Simulation summary

Within r²SCAN, the C_O–La_Hf pair in baddeleyite-type HfO2 (O site in a shell of 3 Hf, mean radius 2.08 Å, charge states +3 and +2 with net moments of 0 μB and 1 μB respectively) (remark: it has rearranged away from the named sites; such values missed their lab check) is found to have an E_rel (q = +3, from the q = +2 geometry) of 1.42 eV, a S_HR in charge state +3, from the geometry of charge state +2 of 34, an accepting-mode phonon energy ħΩ for charge state +3, along the +3/+2 configuration coordinate of 37 meV, an E_rel (q = +2, from the q = +3 geometry) of 1.24 eV, a S_HR in charge state +2, from the geometry of charge state +3 of 30 and an accepting-mode phonon energy ħΩ for charge state +2, along the +3/+2 configuration coordinate of 37 meV.

The N_O–H_i pair in beta-Ga2O3 (C2/m, #12) (O sublattice position coordinated by 3 Ga atoms, mean separation 1.87 Å, total spin magnetization 0 μB (charge state +2), 1 μB (charge state +1), metastable state of the +1 defect) was studied in HISS (remark: a lower electronic state was found; one charge is never the lowest (negative U); the pair isn't bound at some charges; from an extrapolated curve; such values missed their lab check), where its E_rel (q = +1, from the q = +2 geometry) equals 4.71 eV and its S_HR in charge state +1, from the geometry of charge state +2 equals 130.